Computed values

crystal, space group, system, functional, remark, surface energy per unit area [J/m²]
Ti2PoO6, Pbcn, (1 0 0) slab, r2SCAN, -, 0.96
HgGaAlSiAs4, I-4, (100) surface, r2SCAN, -, 0.58
MgZnTe2, Pna21, (1 2 0) slab, r2SCAN, -, 0.31
Rh2Si, Pnma, (0 1 3) slab, r2SCAN, -, 2.10
ZnPdO3, C2/m, (1 0 -3) slab, r2SCAN+rVV10, may be polar, 0.80
AlGeTaO6, P42nm, (2 1 1) slab, r2SCAN, -, 1.38
BiSbAsTe3SI, Pm, (0 0 1) slab, r2SCAN+rVV10, -, 0.15
Ca4GeSi3N8, P-4, (101) surface, r2SCAN, may be polar, 1.72
NiFe2PdO6, R3, (01-12) slab, r2SCAN+U, may be polar, 1.36
Zr4WGe3, P-31m, (10-10) slab, r2SCAN, -, 2.04
Ba8PtHf7O24, P-3m1, (10-13) slab, r2SCAN+rVV10, may be polar, 1.44
ZnIn3As3Te, R3m, (11-23) surface, r2SCAN+rVV10, -, 0.70
Tm5S7, C2/m, (10-1) surface, r2SCAN+rVV10, -, 0.72
TiSnCl6, R3, (2-1-13) slab, r2SCAN+rVV10, -, 0.23
AgCu4CdSn2Te4Se4, P-42m, (1 0 0) slab, PBEsol, -, 0.45
Sc5As2Te4, P2/m, (1 0 1) slab, r2SCAN, -, 0.63
Ba16CuZn3Ga4N16, P-1, (1 -4 2) slab, r2SCAN+rVV10, -, 0.56
SnSe, R3m, (11-20) slab, r2SCAN, -, 0.25
MoReS3Cl, P-1, (0 1 2) slab, r2SCAN+rVV10, -, 0.56
TlNbI3Br2Cl, P1, (0 1 1) slab, r2SCAN+rVV10, may be polar, 0.18
V2BeSi3, C2221, (0 3 1) slab, r2SCAN, -, 2.36
RbSnF3, Pnma, (010) surface, r2SCAN, -, 0.22
YTiTaO6, P-3, (10-13) surface, r2SCAN, -, 1.12
BaLaTi2O5N, P1, (0 1 0) slab, r2SCAN, -, 1.26